crystal	system	functional	remark	result
methylated amorphous SiO$_{2}$ with 2.8 Si-CH$_{3}$/nm² and 1.4 OH/nm² (model of SiOCH)	reaction O-H* + AlMe3 → O-AlMe2* + CH4 (AlMe3 = trimethylaluminium), surface cell area 1.45 nm², p = 10 Pa	transition-state theory on HSE06-D3(BJ)//r2SCAN+rVV10	not checked against measurements; one patch of a glass that a learned potential made; the slab may have a lower form	E$_{A}$ (Arrhenius) for volatile product desorption at 250 °C 0.06 eV; log10 of the desorption rate constant of the gaseous product in s⁻¹ at 250 °C 12.8
O-bound Ru(CO)$_{3}$(TMM·H) complex from the reaction of Ru(TMM)(CO)$_{3}$ (TMM = trimethylenemethane) with surface O-H on amorphous Al$_{2}$O$_{3}$ having 7.2 OH per nm²	reaction Ru(CO)3(tmm·H)* + H2 → Ru(CO)2(tmm·H)(H2)* + CO, surface cell area 1.11 nm², p = 10 Pa	transition-state theory on HSE06-D3(BJ)//r2SCAN+rVV10	not checked against measurements; one patch of a glass that a learned potential made; the precursor's own reaction is doubtful; the slab has a lower form; with estimated vibrations	E$_{A}$ (Arrhenius) for volatile product desorption at 250 °C 0.22 eV; log10 of the desorption rate constant of the gaseous product in s⁻¹ at 250 °C 11.3
amorphous Ta2O5 with 4.7 OH per nm²	reaction [C4H9O3P]H* + Ru(EtCp)2 → [C4H9O3P]Ru(EtCp)* + EtCpH (Ru(EtCp)2 = bis(ethylcyclopentadienyl)ruthenium) at a full inhibitor layer of butylphosphonic acid (bound by BuPO3H2 + OH* → PC4H10O3* + H2O; 4.7 per nm²), less one molecule per cell,, 1.27 nm² cell, gas at 10 Pa	transition-state theory on r2SCAN+rVV10	not checked against measurements; one patch of a glass that a learned potential made; the reference layer relaxed to a lower form; the separated products may be too high; the slab has a lower form; with estimated vibrations	E$_{A}$ (Arrhenius) for volatile product desorption at 250 °C 1.45 eV; log10 of the product desorption prefactor in s⁻¹ (250 °C) 19.6; log10 of the desorption rate constant of the gaseous product in s⁻¹ at 250 °C 5.7
amorphous WO$_{3}$ with 4.1 × 10¹⁴ OH/cm² (model of W native oxide)	reaction O-H* + MoCl5 → O-MoCl4* + HCl, surface cell area 1.46 nm², p = 10 Pa	transition-state theory on HSE06-D3(BJ)//r2SCAN+rVV10	not checked against measurements; one patch of a glass that a learned potential made	E$_{A}$ (Arrhenius) for volatile product desorption at 250 °C 0.33 eV; log10 of the desorption rate constant of the gaseous product in s⁻¹ at 250 °C 11.7
amorphous TiO2 with 4.1 OH per nm²	reaction O-H* + Ru(EtCp)2 → O-Ru(EtCp)* + EtCpH (Ru(EtCp)2 = bis(ethylcyclopentadienyl)ruthenium), 1.46 nm² cell, gas at 10 Pa	transition-state theory on HSE06-D3(BJ)//r2SCAN+rVV10	not checked against measurements; one patch of a glass that a learned potential made	E$_{A}$ (Arrhenius) for volatile product desorption at 250 °C 1.35 eV; log10 of the desorption rate constant of the gaseous product in s⁻¹ at 250 °C 5.3
bare (110) face of molybdenum	reaction [O]* + Ru(tmm)(CO)3 → [O]Ru(tmm)(CO)2* + CO (Ru(tmm)(CO)3 = tricarbonyl(trimethylenemethane)ruthenium) at a full inhibitor layer of acetic acid (bound by AcOH → C2H3O* + O* + ½ H2; 3.9 per nm²), less one molecule per cell,, surface cell area 1.54 nm², p = 10 Pa	transition-state theory on rev-vdW-DF2//r2SCAN+rVV10	not checked against measurements; with estimated vibrations	E$_{A}$ (Arrhenius) for volatile product desorption at 250 °C 1.85 eV; log10 of the desorption rate constant of the gaseous product in s⁻¹ at 250 °C -1.4
amorphous HfO2 with 6.7 OH per nm²	reaction [C5H7O2]* + Ru(tmm)(CO)3 → [C5H7O2]Ru(tmm)(CO)2* + CO (Ru(tmm)(CO)3 = tricarbonyl(trimethylenemethane)ruthenium) at a full inhibitor layer of acetylacetone (enol) (bound by Hacac + OH* → C5H7O2* + H2O; 3.3 per nm²), less one molecule per cell,, 1.19 nm² cell, gas at 10 Pa	transition-state theory on HSE06-D3(BJ)//r2SCAN+rVV10	not checked against measurements; one patch of a glass that a learned potential made; with estimated vibrations	E$_{A}$ (Arrhenius) for volatile product desorption at 250 °C 0.13 eV; log10 of the desorption rate constant of the gaseous product in s⁻¹ at 250 °C 12.6
bare (111) face of copper	reaction CHO2* + H2O → HCOOH + OH* at a full inhibitor layer of HCOOH (bound by HCOOH → CHO2* + ½ H2; 6.7 per nm²), surface cell area 1.48 nm², p = 10 Pa	transition-state theory on r2SCAN+rVV10	this method missed its lab check on layers' densities and losses	E$_{A}$ (Arrhenius) for volatile product desorption at 250 °C 0.48 eV; log10 of the product desorption prefactor in s⁻¹ (250 °C) 17.4; log10 of the desorption rate constant of the gaseous product in s⁻¹ at 250 °C 12.7; log10 of the reaction probability per impingement at T = 250 °C -2.3